Formula; System; Method; Remark; Removal energy of the most easily removed site found, with surface species providing any ligands [eV]
initially bare rutile SnO2(110), after replacing 3.1 O per nm² by 2 F each; removal of one surface atom as SnF4(g), 1.29 nm² cell; HSE06//r2SCAN+rVV10; "not checked against measurements; an upper bound; sensitive to the slab's thickness"; 5.34
rearranged configuration of clean monoclinic ZrO₂(001) after Br-for-O substitution (5.6 O nm⁻², 2 Br per O); removal of one surface atom as ZrBr4(g), 1.07 nm² cell; r2SCAN+rVV10; "not checked against measurements; a rebuilt layer, which a real surface needn't reach; an upper bound"; 2.30